formula; symmetry; case; expt.; method; remark; result
wurtzite MgSe; -; -; "a = 4.145, c = 6.723 Å (hexagonal); MgSe (phase not stated): density = 4.21 g/cm³"; PBE; -; "density 3.188 g/cm³; mean distance to the nearest neighbour 2.593 Å; lattice constant a 4.255 Å; lattice constant c 6.861 Å; mean distance from the Mg site to its 4 nearest neighbours 2.595 Å"
Cs2PbBrI5; #107; -; -; MS2; doubtful: it includes the strain energy of another functional's geometry; energy of formation -1.05 eV per atom
HfPtSi; F-43m; -; -; PBEsol; -; static permittivity 19.1
Cd4SeTe3; #156; -2% (0001) biaxial strain; -; MACE-MPA-0 (machine-learned potential); -; "energy relative to the unstrained cell 5.980 meV/atom; mean in-plane stress, positive in tension -1.395 GPa"
WMoO6; -; free-standing 2D crystal; -; PBE; doubtful; ionization potential 8.13 eV
PtAgCuAl; #47; 3 GPa; -; PET-MAD-S 1.6 (machine-learned potential); -; volume 14.1 Å³ per atom
K2TaSbO6; #225; -; -; GW (G₀W₀@PBE); -; computed smallest direct gap 4.520 eV
Fe2Pd4GeSi; #123; -; -; LDA; not the ground state; volume 13.1 Å³ per atom
SiC7; #215; +2.4% (001) biaxial strain; -; GFN1-xTB (tight binding); -; lowest optical phonon at the zone centre (negative if imaginary) 481.7 cm⁻¹
Ga4AlP2Bi3; #160; -; -; PET-OMat-S (machine-learned potential); -; "elastic constant C44 23.14 GPa; Poisson's ratio (Hill average) 0.272; longitudinal speed of sound in a polycrystal 3.606 km/s; transverse speed of sound in a polycrystal 2.019 km/s; elastic Debye temperature 219.4 K"
Mn3CuZn4; #229; -3% (111) biaxial strain; -; PBE; -; "density of states within about 0.4 eV of the Fermi level 0.521 states/eV per atom; largest spin moment on one atom 3.095 μB; energy relative to the unstrained cell 24.02 meV/atom"
Sb2SeTe2; -; free-standing 2D crystal, uniaxial strain of +0.75% parallel to the shortest primitive vector; -; PBE0@PBE; -; computed band gap 1.66 eV